DFT results

InSbSi2Te6 (R3), temperature: 600, bands: hse06, carriers: electrons, doping: 19 by phonons at Γ and the response to a field (r2SCAN+rVV10) => static dielectric constant ε_s (AMSET input) 24.0, polar phonon effective energy ħω_eff 16 meV
Ga2Te5 (P21/c) by phonons at Γ and the response to a field (r2SCAN+rVV10) => static dielectric constant ε_s (AMSET input) 25.1, polar phonon effective energy ħω_eff 16 meV
Ru2SiTi (Fm-3m) by phonons at Γ and the response to a field (r2SCAN) => static dielectric constant ε_s (AMSET input) 53.9, polar phonon effective energy ħω_eff 47 meV
hexaindium heptasulfide (In6S7) (P21/m), temperature: 900, bands: hse06, carriers: holes, doping: 19 by phonons at Γ and the response to a field (r2SCAN) => static dielectric constant ε_s (AMSET input) 38.7, polar phonon effective energy ħω_eff 21 meV
Y2Bi4O8Te (P4/mmm), temperature: 900, bands: hse06, carriers: electrons, doping: 19 by phonons at Γ and the response to a field (r2SCAN) => static dielectric constant ε_s (AMSET input) 29.2, polar phonon effective energy ħω_eff 36 meV
CdHfN2 (R-3m), temperature: 600, bands: hse06, carriers: holes, doping: 19 by phonons at Γ and the response to a field (r2SCAN) => static dielectric constant ε_s (AMSET input) 65.9, polar phonon effective energy ħω_eff 72 meV
Ag3TaTe4 (P-43m), temperature: 600, bands: hse06, carriers: holes, doping: 19 by phonons at Γ and the response to a field (r2SCAN+rVV10) => static dielectric constant ε_s (AMSET input) 7.2, polar phonon effective energy ħω_eff 13 meV
Mg3Sb2 (P-3m1), temperature: 900, bands: hse06, carriers: holes, doping: 19 by phonons at Γ and the response to a field (r2SCAN) => static dielectric constant ε_s (AMSET input) 26.8, polar phonon effective energy ħω_eff 26 meV
indium(III) selenide (In2Se3) (C2), temperature: 600, bands: hse06, carriers: electrons, doping: 19 by phonons at Γ and the response to a field (r2SCAN+rVV10) => static dielectric constant ε_s (AMSET input) 23.0, polar phonon effective energy ħω_eff 17 meV
ordered RuIn0.5Ga2Al0.5 (Pnnm), temperature: 600, bands: hse06, carriers: holes, doping: 19 by phonons at Γ and the response to a field (r2SCAN) => static dielectric constant ε_s (AMSET input) 84.0, polar phonon effective energy ħω_eff 19 meV
Ba4Bi2Pt (I-42d), temperature: 600, bands: hse06, carriers: electrons, doping: 19 by phonons at Γ and the response to a field (r2SCAN+rVV10) => static dielectric constant ε_s (AMSET input) 35.2, polar phonon effective energy ħω_eff 9 meV
BiMgNa (P4/nmm), temperature: 900, bands: hse06, carriers: holes, doping: 19 by phonons at Γ and the response to a field (r2SCAN+rVV10) => static dielectric constant ε_s (AMSET input) 16.6, polar phonon effective energy ħω_eff 19 meV